Simulation summary

DD-PBE0 on HSE06 geometries run on diamond-cubic germanium (Fd-3m, cubic), manganese interstitial (Mn_i), at the measured lattice, charge +1, spin 2, about C3v symmetry, nucleus: Ge with 4 Ge at 2.45 Å, 4.91 Å from the atom with the most spin (remark: the isotropic part lacks core polarization) finished: isotropic component of the germanium-73 hyperfine tensor = 3.92 MHz, anisotropic ⁷³Ge hyperfine coupling constant b (A∥ = a + 2b) = -0.08 MHz